DFT results

optB88-vdW//r2SCAN+rVV10 run on amorphous SiO2 surface with an OH density of 4.1 nm⁻², reaction O-H* + Ta(NMe2)5 → O-Ta(NMe2)4* + HNMe2 (Ta(NMe2)5 = pentakis(dimethylamido)tantalum) at a full inhibitor layer of bis(dimethylamino)dimethylsilane (bound by SiMe2(NMe2)2 + H* → SiC4H12N* + C2H7N; 2.1 per nm²), surface cell area 1.45 nm² (remark: not checked against measurements; an unconfirmed saddle; one patch of a glass that a learned potential made; the slab has a lower form) finished: ΔE‡ relative to the separated reactants = 0.09 eV, transition-state energy relative to the adsorbed state = 1.23 eV, shift of the transition-state energy by the inhibitor, inhibited less uninhibited surface, each at its best site = 1.55 eV